Simulation summary

CaSn2S3 in I4/mmm (+1.5% uniaxial strain along [100], other dimensions held) was studied in PBEsol, where its strain energy per atom equals 1.716 meV atom⁻¹ and its uniaxial stress (+ tensile, − compressive) equals 1.545 GPa.